Simulation summary

* disordered RuO$_2$ layer on Ru(0001) with 3.8 OH per nm² (a model of ruthenium's native oxide) versus amorphous SiO$_2$ with 4.1 OH per nm², initial uptake of dimethylbis(methylcyclopentadienyl)hafnium with no inhibitor, precursor pressure of 10 Pa: transition-state theory on rev-vdW-DF2//r2SCAN+rVV10 (no better than guessing on published processes) (remark: this method missed its lab check on sticking probabilities; first steps on ideal surfaces, not a film's selectivity; one patch of a glass that a learned potential made; the limits are for a further step that takes 1 s or no time; the slab has a lower form; this approach missed its lab check on selectivity; uptake on oxidised Ru may be too high) log₁₀ of uptake rate on oxidized Ru over SiO$_2$ (lower limit, 350 °C) 0.9, upper end of the estimated range of log10 of the oxidized Ru to SiO$_2$ uptake rate ratio at 350 °C 2.9